DFT results

Within vdW-DF2, Pt(Rh) in CrRh₃ intermetallic (Pm-3m) (16.7% Pt) is found to have a DOS within ~0.4 eV of EF of 1.372 states/eV per atom, a spin polarization near the Fermi level of 30.52 %, a net spin magnetization integrated over the cell of 3.942 μ_B and a max. atomic spin moment ms of 2.897 μ_B.